DFT results

| formula | space group | system | theory | remark | ΔE_sub [eV] |
|---|---|---|---|---|---|
| Mg2SiO4 | P-3m1, No. 164 | tantalum at the magnesium position (Ta_Mg) (site 1 of 2), 1 in every 8 substituted | HSE06 | - | 4.69 |
| ZrPdNiSn | F-43m | Ta substituting for Zr, 1 in 8 | HSE06 | doubtful: it includes the strain energy of another functional's geometry | 1.46 |
| In2GaAl3As6 | P1, No. 1 | zinc at the aluminum position (Zn_Al) (site 2 of 3), 1 in every 12 substituted | LDA | doubtful: it includes the strain energy of another functional's geometry | 1.09 |
| MgV2O4 | I41/amd | Bi substituting for Mg, 1 in 4 | PBEsol | not the ground state | 5.52 |